Simulation summary

isolated slab with 5 metal-atom layers built from bulk P21/c ZrO2 in the (111) orientation, H2O uptake: 2 per 49 Å² per face | one-shot HSE06 on r2SCAN+rVV10 orbitals and geometries (remark: not checked against measurements) | energy relative to the bulk monoclinic (P21/c) phase and free H2O at 0 K: 109.4 meV per cation
isolated slab with 2 metal-atom layers built from bulk P21/c HfO2 in the (001) orientation, H2O uptake: 2 per 26 Å² per face | LDA on r2SCAN+rVV10 geometries (remark: not checked against measurements) | energy relative to the bulk monoclinic (P21/c) phase and free H2O at 0 K: -334.8 meV per cation
isolated slab with 4 metal-atom layers built from bulk P21/c Hf0.5Zr0.5O2 in the (001) orientation, Hf planes alternating with Zr planes, H2O coverage: 2 per 27 Å² cell on each face | PBEsol on r2SCAN+rVV10 geometries (remark: not checked against measurements) | energy relative to the bulk monoclinic (P21/c) phase and free H2O at 0 K: -57.7 meV per cation | energy of the crystal that it was cut from relative to the bulk monoclinic (P21/c) phase: 0.1 meV per cation